amorphous Si3N4 with 4.3 F and 4.3 NH per nm², reaction Hf(OtBu)4 → Hf(OtBu)3* + OtBu* (opening one of the surface's Si-N bonds; Hf(OtBu)4 = tetrakis(tert-butoxo)hafnium), 1.16 nm² cell, gas at 10 Pa
functional: transition-state theory on ωB97M-V//r²SCAN+rVV10
remark: r2SCAN+rVV10 missed its lab check on sticking probabilities; a higher saddle may lie on the way; crowded by its periodic images; its edge-sharing tetrahedra may be unusually reactive; one patch of a glass that a learned potential made; the slab has a lower form; with estimated vibrations
log10 k_fwd (k_fwd in s⁻¹, adsorbed reactant) at 250 °C: 6.0

dehydrated a-SiO2 (1.4 free OH nm⁻², strained and exposed Si), reaction [C2H6N]* + Ru(tmm)(CO)3 → [C2H6N]Ru(tmm)(CO)2* + CO (Ru(tmm)(CO)3 = tricarbonyl(trimethylenemethane)ruthenium) at a full inhibitor layer of (dimethylamino)trimethylsilane (bound by SiMe3(NMe2) → SiC3H9* + C2H6N*; 0.7 per nm²), 1.45 nm² slab cell, gas phase at 10 Pa
functional: transition-state theory on HSE06-D3(BJ)//r²SCAN+rVV10
remark: not checked against measurements; an unconfirmed saddle; one patch of a glass that a learned potential made; the slab has a lower form; with estimated vibrations
log10 k_fwd (k_fwd in s⁻¹, adsorbed reactant) at 250 °C: -9.0

clean ruthenium (0001) surface, reaction Ru(tmm)(CO)3 → Ru(tmm)(CO)2* + CO* (Ru(tmm)(CO)3 = tricarbonyl(trimethylenemethane)ruthenium) at a full inhibitor layer of (dimethylamino)dimethyl(octyl)silane (bound by SiMe2(nOct)(NMe2) → SiC12H28N* + ½ H2; 1.9 per nm²), less one molecule per cell,, 1.57 nm² slab cell, gas phase at 10 Pa
functional: transition-state theory on optB88-vdW//r²SCAN+rVV10
remark: not checked against measurements; from a constrained structure, not a true saddle; the rate leaves out the wait in a deeper state, so may be far too fast; the reference layer relaxed to a lower form; the top may be a constrained point on the way into the layer; with estimated vibrations
log10 k_fwd (k_fwd in s⁻¹, adsorbed reactant) at 250 °C: 8.8
log k_b (base 10, backward reaction, s⁻¹) at 250 °C: -12.2
log10 of the reaction probability at 250 °C: -4.3

amorphous MoO3 slab with a surface OH density of 4.1 per nm², modeling the native oxide on molybdenum, reaction [C6H6N]* + Ru(EtCp)2 → EtCp* + [C6H6N]Ru(EtCp) (Ru(EtCp)2 = bis(ethylcyclopentadienyl)ruthenium) at a full inhibitor layer of aniline (bound by aniline + OH* → C6H6N* + H2O; 2.7 per nm²), 1.46 nm² slab cell, gas phase at 10 Pa
functional: transition-state theory on optB88-vdW//r²SCAN+rVV10
remark: not checked against measurements; a structure isn't fully relaxed; from a constrained structure, not a true saddle; one patch of a glass that a learned potential made; with estimated vibrations
log10 k_fwd (k_fwd in s⁻¹, adsorbed reactant) at 250 °C: -7.6

clean tungsten (110) surface, reaction [C4H9S]* + Hf(NEtMe)4 → NEtMe* + [C4H9S]Hf(NEtMe)3 (Hf(NEtMe)4 = tetrakis(ethylmethylamido)hafnium) at a full inhibitor layer of butanethiol (bound by BuSH → C4H9S* + ½ H2; 6.1 per nm²), 1.48 nm² slab cell, gas phase at 10 Pa
functional: transition-state theory on rev-vdW-DF2//r²SCAN+rVV10
remark: not checked against measurements; an inhibitor lifts off the surface, over an unknown barrier; from a constrained structure, not a true saddle; with estimated vibrations
log10 k_fwd (k_fwd in s⁻¹, adsorbed reactant) at 250 °C: -83.0

pristine cubic TaN(100), distorted, reaction Ta(NMe2)5 → Ta(NMe2)4* + NMe2* (Ta(NMe2)5 = pentakis(dimethylamido)tantalum) at a full inhibitor layer of acetic acid (bound by AcOH → C2H3O2* + ½ H2; 5.2 per nm²), 1.54 nm² slab cell, gas phase at 10 Pa
functional: transition-state theory on optB88-vdW//r²SCAN+rVV10
remark: not checked against measurements; from a constrained structure, not a true saddle; its electronic state is in doubt; the ideal slab's distortion is peculiar to this cell; with estimated vibrations
log10 k_fwd (k_fwd in s⁻¹, adsorbed reactant) at 250 °C: -30.0

amorphous Al2O3 surface with an OH density of 7.2 nm⁻², reaction [C2H3O2]* + MoO2(acac)2 → acac* + [C2H3O2]MoO2(acac)* (MoO2(acac)2 = bis(acetylacetonato)dioxomolybdenum) at a full inhibitor layer of acetic acid (bound by AcOH + OH* → C2H3O2* + H2O; 5.4 per nm²), 1.11 nm² slab cell, gas phase at 10 Pa
functional: transition-state theory on optB88-vdW//r²SCAN+rVV10
remark: not checked against measurements; a higher saddle may lie on the way; crowded by its periodic images; from a constrained structure, not a true saddle; one patch of a glass that a learned potential made; the reference layer relaxed to a lower form; the slab has a lower form; with estimated vibrations
log10 k_fwd (k_fwd in s⁻¹, adsorbed reactant) at 250 °C: -16.6

amorphous HfO2 surface with an OH density of 6.7 nm⁻², reaction HfCl4 → HfCl3* + Cl* at a full inhibitor layer of phenylphosphonic acid (bound by PhPO3H2 + OH* → PC6H5O3* + H* + H2O; 3.3 per nm²), less one molecule per cell,, 1.19 nm² slab cell, gas phase at 10 Pa
functional: transition-state theory on rev-vdW-DF2//r²SCAN+rVV10
remark: not checked against measurements; one patch of a glass that a learned potential made; with estimated vibrations
log10 k_fwd (k_fwd in s⁻¹, adsorbed reactant) at 250 °C: 3.0

a-Ta2O5:OH (4.7 per nm²) with O-Mo(C6H6)(C6H6·H)* from the O-H* + Mo(C6H6)2 step, reaction Mo(C6H6)(C6H6·H)* + H2 → MoH(C6H6)(C6H6·H)* + H* (with that H on an atom that held the fragment), 1.27 nm² slab cell, gas phase at 10 Pa
functional: transition-state theory on optB88-vdW//r²SCAN+rVV10
remark: not checked against measurements; a lower path may exist; one patch of a glass that a learned potential made; the slab has a lower form; with estimated vibrations
log10 k_fwd (k_fwd in s⁻¹, adsorbed reactant) at 250 °C: -1.2

clean copper (111) surface, reaction Ru(PhEt)(Et-chd) → Ru(PhEt)* + Et-chd* (Ru(PhEt)(Et-chd) = (1-ethyl-1,4-cyclohexadiene)(ethylbenzene)ruthenium) at a full inhibitor layer of butanethiol (bound by BuSH → C4H9S* + ½ H2; 6.1 per nm²), less one molecule per cell,, 1.48 nm² slab cell, gas phase at 10 Pa
functional: transition-state theory on rev-vdW-DF2//r²SCAN+rVV10
remark: not checked against measurements; a surface atom is drawn up, over an unknown barrier; from a constrained structure, not a true saddle; its electronic state is in doubt; the inhibitors move aside, over an unknown barrier; with estimated vibrations
log10 k_fwd (k_fwd in s⁻¹, adsorbed reactant) at 250 °C: -22.8

disordered RuO2 layer on Ru(0001), with 3.8 OH per nm² (a model of ruthenium's native oxide), carrying the product of O-H* + MoOF4 → O-MoOF3* + HF, reaction MoOF3* + H2 → MoHF3(OH)*, 1.57 nm² slab cell, gas phase at 10 Pa
functional: transition-state theory on optB88-vdW//r²SCAN+rVV10
remark: not checked against measurements; its electronic state is in doubt; one patch of a glass that a learned potential made; with estimated vibrations
log10 k_fwd (k_fwd in s⁻¹, adsorbed reactant) at 250 °C: -8.7

bare Mo(110), reaction MoO2Cl2 → MoOCl2* + O* at a full inhibitor layer of 1-octanethiol (bound by OctSH → C8H17S* + ½ H2; 5.9 per nm²), less one molecule per cell,, 1.54 nm² cell, gas at 10 Pa
functional: transition-state theory on rev-vdW-DF2//r²SCAN+rVV10
remark: not checked against measurements; from a constrained structure, not a true saddle; its electronic state is in doubt; the inhibitors move aside, over an unknown barrier; the reference layer relaxed to a lower form; the top may be a constrained point on the way into the layer; with estimated vibrations
log10 k_fwd (k_fwd in s⁻¹, adsorbed reactant) at 400 °C: 6.6

amorphous Si2N2O slab bearing NH2 (1.7 nm⁻²), OH (3.4 nm⁻²) and NH (3.4 nm⁻²), reaction O-[C3H9Si]* + Ru(EtCp)2 → O-Ru(EtCp)* + [C3H9Si]EtCp (Ru(EtCp)2 = bis(ethylcyclopentadienyl)ruthenium) at a full inhibitor layer of (dimethylamino)trimethylsilane (bound by SiMe3(NMe2) + H* → SiC3H9* + C2H7N; 2.5 per nm²), 1.18 nm² slab cell, gas phase at 10 Pa
functional: transition-state theory on optB88-vdW//r²SCAN+rVV10
remark: not checked against measurements; from a constrained structure, not a true saddle; its edge-sharing tetrahedra may be unusually reactive; one patch of a glass that a learned potential made; the slab has a lower form; with estimated vibrations
log10 k_fwd (k_fwd in s⁻¹, adsorbed reactant) at 250 °C: -38.6

bare TiN(100), reaction MoO2Cl2 → MoO2Cl2* (between the inhibitors) at a full inhibitor layer of 2,2,6,6-tetramethyl-3,5-heptanedione (enol) (bound by Hthd → C11H19O2* + ½ H2; 1.7 per nm²), 1.78 nm² cell, gas at 10 Pa
functional: transition-state theory on optB88-vdW//r²SCAN+rVV10
remark: not checked against measurements; from a constrained structure, not a true saddle; its electronic state is in doubt; the adsorbed precursor is ionized, so this holds only at about one per cell; the top may be a constrained point on the way into the layer; with estimated vibrations
log10 k_fwd (k_fwd in s⁻¹, adsorbed reactant) at 400 °C: 10.2

OH-terminated wurtzite ZnO(0001) with a bridging hydroxyl density of 5.6 nm⁻², reaction Hf(NMe2)4 → Hf(NMe2)3* + NMe2* (Hf(NMe2)4 = tetrakis(dimethylamido)hafnium) at a full inhibitor layer of (dimethylamino)trimethylsilane (bound by SiMe3(NMe2) + H* → SiC3H9* + C2H7N; 2.8 per nm²), less one molecule per cell,, 1.44 nm² slab cell, gas phase at 10 Pa
functional: transition-state theory on HSE06-D3(BJ)//r²SCAN+rVV10
remark: not checked against measurements; a lower path may exist; a surface atom is drawn up, over an unknown barrier; from a constrained structure, not a true saddle; the polar slab has an unscreened field; the top may be a constrained point on the way into the layer; with estimated vibrations
log10 k_fwd (k_fwd in s⁻¹, adsorbed reactant) at 250 °C: -2.8

Cl-terminated Si(100)-(2×1), one Cl per surface dimer atom, reaction Hf(NEtMe)4 → Hf(NEtMe)3* + NEtMe* (opening one of the surface's Si-Si bonds; Hf(NEtMe)4 = tetrakis(ethylmethylamido)hafnium), 1.18 nm² slab cell, gas phase at 10 Pa
functional: transition-state theory on optB88-vdW//r²SCAN+rVV10
remark: r2SCAN+rVV10 missed its lab check on sticking probabilities; a higher saddle may lie on the way; a lower path may exist; an electron probably moves on adsorption; crowded by its periodic images; with estimated vibrations
log10 k_fwd (k_fwd in s⁻¹, adsorbed reactant) at 250 °C: -21.9

pristine NiSi(010) in the Pnma setting, where b is the smallest lattice parameter, reaction Hf(NMe2)4 → Hf(NMe2)3* + NMe2* (Hf(NMe2)4 = tetrakis(dimethylamido)hafnium) at a full inhibitor layer of aniline (bound by aniline → C6H6N* + H*; 2.7 per nm²), less one molecule per cell,, 1.13 nm² slab cell, gas phase at 10 Pa
functional: transition-state theory on optB88-vdW//r²SCAN+rVV10
remark: not checked against measurements; an unconfirmed saddle; the slab has a lower form; with estimated vibrations
log10 k_fwd (k_fwd in s⁻¹, adsorbed reactant) at 250 °C: 0.0

hydroxylated monoclinic ZrO2(-111), with 4.5 bridging OH per nm², carrying the product of O-H* + Ru(cymene)(chd) → O-Ru(cymene)(chd·H)*, reaction Ru(cymene)(chd·H)* + H2 → Ru(chd·H)(H2)* + cymene (with the co-reactant's H-H bond parted), 1.33 nm² slab cell, gas phase at 10 Pa
functional: transition-state theory on ωB97M-V//r²SCAN+rVV10
remark: not checked against measurements; a higher saddle may lie on the way; a lower path may exist; the saddle covers only part of the step
log10 k_fwd (k_fwd in s⁻¹, adsorbed reactant) at 250 °C: 4.0

clean C54-TiSi2(001), reaction Hf(NMe2)4 → C8H23HfN4* + H* (by C-H scission; Hf(NMe2)4 = tetrakis(dimethylamido)hafnium) at a full inhibitor layer of aniline (bound by aniline → C6H6N* + H*; 4.5 per nm²), less one molecule per cell,, 1.57 nm² slab cell, gas phase at 10 Pa
functional: transition-state theory on rev-vdW-DF2//r²SCAN+rVV10
remark: not checked against measurements; other bonds change too; the inhibitors move aside, over an unknown barrier; the slab has a lower form; with estimated vibrations
log10 k_fwd (k_fwd in s⁻¹, adsorbed reactant) at 250 °C: -9.8

amorphous WO3 with 4.1 OH/nm² (model of the native oxide on W), reaction O-[C5H13O2Si]* + HfCl4 → O-HfCl3* + [C5H13O2Si]Cl at a full inhibitor layer of trimethoxy(propyl)silane (bound by Si(nPr)(OMe)3 + H* → SiC5H13O2* + CH4O; 2.0 per nm²), 1.46 nm² slab cell, gas phase at 10 Pa
functional: transition-state theory on rev-vdW-DF2//r²SCAN+rVV10
remark: not checked against measurements; from a constrained structure, not a true saddle; one patch of a glass that a learned potential made; with estimated vibrations
log10 k_fwd (k_fwd in s⁻¹, adsorbed reactant) at 250 °C: -10.4

bare Rh(111), reaction HfCl4 → HfCl3* + Cl* at a full inhibitor layer of butanethiol (bound by BuSH → C4H9S* + ½ H2; 7.0 per nm²), 0.99 nm² cell, gas at 10 Pa
functional: transition-state theory on optB88-vdW//r²SCAN+rVV10
remark: not checked against measurements; a surface atom is drawn up, over an unknown barrier; from a constrained structure, not a true saddle; its electronic state is in doubt; r2SCAN+rVV10's magnetism here may be an artefact; the top may be a constrained point on the way into the layer; with estimated vibrations
log10 k_fwd (k_fwd in s⁻¹, adsorbed reactant) at 250 °C: -38.3